{"formula": "CH3 on Si-terminated tetragonal MoSi2(112) in the presence of preadsorbed bromine (6.5 × 10¹⁴ atoms/cm²)", "case": "1.24 nm² cell", "xc": "r²SCAN+rVV10//rev-vdW-DF2", "remark": "the same calculation in rev-vdW-DF2 missed its lab check on clean surfaces; the surface itself rearranges; the layer rearranges into a higher form than its reference, and a lower one may exist; the layer has a lower arrangement that the search missed", "binding energy to the surface (negative if bound) [eV]": -2.54, "adsorption energy difference from the bare surface (positive if weaker) [eV]": 0.26}
{"formula": "AlH2(iPr-amd) adsorbed on Al/Cu-terminated θ-CuAl2(101)", "case": "iPr-amd: N,N'-diisopropylacetamidinate", "xc": "r²SCAN+rVV10//rev-vdW-DF2", "remark": "the same calculation in rev-vdW-DF2 missed its lab check", "binding energy to the surface (negative if bound) [eV]": -1.80, "formation energy referenced to solid Al and gas-phase CH4, NH3 and H2 [eV]": 5.37}
{"formula": "Si2H6 on Cl-precovered Mo(321) (7.2 Cl/nm²)", "case": "1.11 nm² cell", "xc": "r²SCAN+rVV10//rev-vdW-DF2", "remark": "the same calculation in rev-vdW-DF2 missed its lab check on clean surfaces; the layer rearranges into a higher form than its reference, and a lower one may exist; an adsorbed state may be short-lived; it may split as it lands", "binding energy to the surface (negative if bound) [eV]": -1.23, "adsorption energy difference from the bare surface (positive if weaker) [eV]": 1.94}
{"formula": "adsorbed N2H4 on Ru(0001) bearing 1.3 preadsorbed 2,3-dimethylbutadiene (dmbd) molecules per nm²", "case": "1.59 nm² cell, dmbd: 2,3-dimethylbutadiene", "xc": "rev-vdW-DF2", "remark": "this method missed its lab check on clean surfaces", "binding energy to the surface (negative if bound) [eV]": -1.47}
{"formula": "Si2H6 adsorbed on Si-terminated CoSi2(111) precovered with 2.7 (Cp) per nm²", "case": "1.49 nm² cell", "xc": "optB88-vdW//rev-vdW-DF2", "remark": "the same calculation in rev-vdW-DF2 missed its lab check on clean surfaces; the search may have missed a lower arrangement of the layer", "binding energy to the surface (negative if bound) [eV]": -0.48}
{"formula": "Al(N(CH3)2)2(acac) adsorbed on Al/Cu-terminated η2-CuAl(001) (axes b < c < a)", "case": "acac: acetylacetonate", "xc": "rev-vdW-DF2", "remark": "this method missed its lab check", "binding energy to the surface (negative if bound) [eV]": -3.17, "formation energy referenced to solid Al and gas-phase CH4, H2O, NH3 and H2 [eV]": 3.63}
{"formula": "Si3H8 adsorbed on Ni-terminated δ-Ni2Si(100) (axes b < a < c) precovered with 5.7 Cl per nm²", "case": "1.05 nm² cell", "xc": "optB88-vdW//rev-vdW-DF2", "remark": "the same calculation in rev-vdW-DF2 missed its lab check on clean surfaces; an adsorbed state may be short-lived; it may split as it lands", "binding energy to the surface (negative if bound) [eV]": -1.48}
{"formula": "cyclic adsorbate C(CH3)CH2CH2CH2CH on the Si termination of HfSi(210) (lattice constants a > c > b)", "xc": "rev-vdW-DF2", "remark": "this method missed its lab check", "binding energy to the surface (negative if bound) [eV]": -0.93, "ΔE_form (ref. CH4(g) and H2(g)) [eV]": 4.31}
{"formula": "NH3 on Cl-precovered Rh(211) (5.6 Cl/nm²)", "case": "1.07 nm² cell", "xc": "optB88-vdW//rev-vdW-DF2", "remark": "the same calculation in rev-vdW-DF2 missed its lab check on clean surfaces", "binding energy to the surface (negative if bound) [eV]": -1.44, "adsorption energy difference from the bare surface (positive if weaker) [eV]": -0.24}
{"formula": "Ni(iPr-dad)2 adsorbed on Al/Ni-terminated NiAl(110) precovered with 21.9 Ni per nm²", "case": "1.64 nm² cell, iPr-dad: 1,4-diisopropyl-1,4-diazabutadiene", "xc": "RPBE//rev-vdW-DF2", "remark": "the same calculation in rev-vdW-DF2 missed its lab check on clean surfaces", "binding energy to the surface (negative if bound) [eV]": 0.78}
{"formula": "SiCl2I2 adsorbed on Ni/Si-terminated NiSi(010) (axes b < a < c)", "xc": "r²SCAN+rVV10//rev-vdW-DF2", "remark": "the same calculation in rev-vdW-DF2 missed its lab check", "binding energy to the surface (negative if bound) [eV]": -0.90, "ΔE_f [HCl(g)/SiH4(g)/HI(g)/H2(g) reference] [eV]": -3.89}
{"formula": "MeOH adsorbed on GaN(0001), with three F for every four top Ga atoms", "case": "coverage 0.95 per nm², intact", "xc": "HSE06-D3//r²SCAN+rVV10", "remark": "not checked against measurements; the slab has an unscreened polarization field; a bond of the surface opens", "ΔE_ads (negative means binding) [eV]": -2.00}